Calculated properties

With r²SCAN, we obtain for Cs2Sn2Br5I [Amm2] a reciprocal of the direction-averaged inverse hole effective mass of 0.103 m_e.